Simulation summary

DFT-r2SCAN gives a Co atom occupying an Ir lattice site in Ti6IrPd (space group Pm-3, #200) (1 in 4) a lattice constant a of 5.007 Å, a mean distance from the doped site to its 12 nearest neighbours of 2.770 Å and a change in volume per atom of -0.648 %.
GAM gives the (10-10) Cu7Zn2 surface (space group P-62m, #189) (12.0 Å film) (remark: doubtful: it includes the strain energy of another functional's geometry) a surface energy of 1.2 J/m2.
r²SCAN+SOC gives a neutral Ag-on-Au antisite (10-fold site) in Au7Ag2In2 (space group C2/m) (33-atom cell) a density of states within about 0.4 eV of the Fermi level of 0.301 states/eV per atom.
DFT-PBEsol predicts that a Zn atom occupying a Be lattice site in BeCN2 (space group I-42d, #122) (1 in 12) has a calculated widest gap near the Fermi level of 4.157 eV and a calculated gap between filled and empty levels of 4.157 eV.
DFT-PBEsol gives a neutral La-on-Rh antisite in LaRhSiN (space group P4/nmm) (32-atom cell, from the pure elements) a defect formation energy of 5.4 eV.
DFT-PBEsol gives the (010) AuCuF6 surface (space group P2_1/c, #14) (11.0 Å film) a work function of 8.5 eV.
r²SCAN+D3(BJ)-ATM+SOC gives a neutral Te interstitial in Y8Te (space group P-62m, #189) (27-atom cell, Y-rich) (remark: doubtful: it includes the strain energy of another functional's geometry) a defect formation energy of 2.0 eV.
DFT-HSE06 gives the (001) surface of RhSn4 (space group I41/acd) (17.4 Å film) (remark: doubtful) a work function of 4.4 eV.